r2SCAN molecular dynamics gives the recoil ejection of NH3 from the surface of initially bare β-Si3N4(10-10), then modified (added HF: 6.8 per nm²) (outward-normal kick to the whole NH3, not covalently bound, N 0.69 Å below the topmost atom, 1.32 nm² surface cell at 0 K) (remark: not checked against measurements; may be off, as the trajectory didn't conserve energy well) an estimated residual outward kinetic energy of NH3 after escape, for a recoil energy of 0.4899 eV of 0.01 eV.